Computed values

Within PBE+D3(BJ), WNbS4 in P-6m2, hexagonal (+1.5% biaxial strain parallel to (0001)) is found to have a perpendicular strain ε_⊥ along the (0001) normal of -0.329 %.
V3Ta2Si in P6_3/mmc, hexagonal (+1.5% biaxial strain parallel to (0001)) was studied in DFT-r2SCAN, where its perpendicular strain ε_⊥ along the (0001) normal equals -1.263 %.
Sn6Mn6Mg in P6/mmm, hexagonal (-0.5% biaxial strain parallel to (0001)) was studied in DFT-PBEsol, where its perpendicular strain ε_⊥ along the (0001) normal equals 0.256 %.
Cd5S3Se2 in R3m, rhombohedral (+1% biaxial strain parallel to (0001)) was studied in DFT-PBEsol, where its perpendicular strain ε_⊥ along the (0001) normal equals -0.898 %.
Ge2Ga2Te5 in P-3m1, trigonal (+2.4% biaxial strain parallel to (0001)) was studied in rev-vdW-DF2, where its perpendicular strain ε_⊥ along the (0001) normal equals -3.351 %.
Within DFT-r2SCAN, Cd4SSe2Te in P3m1, trigonal (+1.5% biaxial strain parallel to (0001)) is found to have a perpendicular strain ε_⊥ along the (0001) normal of -1.325 %.
In2CS in P3m1, trigonal (-1% biaxial strain parallel to (0001)) was studied in DFT-PBEsol, where its perpendicular strain ε_⊥ along the (0001) normal equals 0.481 %.
Within DFT-PBE, AlGaIn2O6 in P-6m2, hexagonal (-3% biaxial strain parallel to (0001)) is found to have a perpendicular strain ε_⊥ along the (0001) normal of 2.610 %.
Within DFT-PBE, WTaN2 in P3m1, trigonal (-0.8% biaxial strain parallel to (0001)) is found to have a perpendicular strain ε_⊥ along the (0001) normal of 0.687 %.
GaInN2 in P3m1, trigonal (+1% biaxial strain parallel to (0001)) was studied in DFT-PBEsol, where its perpendicular strain ε_⊥ along the (0001) normal equals -0.602 %.
Within rev-vdW-DF2, Ga3InN3Sb in P3m1, trigonal (-1.5% biaxial strain parallel to (0001)) is found to have a perpendicular strain ε_⊥ along the (0001) normal of 0.421 %.
Within DFT-PBE, Ga2AlP2As in P3m1 (-3.6% biaxial strain in the (0001) plane) is found to have a perpendicular strain ε_⊥ along the (0001) normal of 1.705 %.